DFT results

HSE06 on r²SCAN geometries run on amorphous InGaZnO4 of low density (5.24 g/cm³), O atom (bonded to 1 In, 1 Ga and 1 Zn; 3.74 Å from the defect) (the higher in coupling of 2 such) at an O vacancy holding one H (charge +1; as H on metal; the missing O was bonded to 1 Ga and 2 Zn; nearest metals Ga at 1.9 Å, Zn at 2.1 Å, Zn at 2.2 Å, Zn at 3.0 Å and Ga at 3.0 Å) (remark: such values missed their lab check; a learned potential made the glass; includes a lasting rearrangement of the glass) finished: ¹⁷O quadrupole coupling C_Q (eQV_zz/h) = 5.32 MHz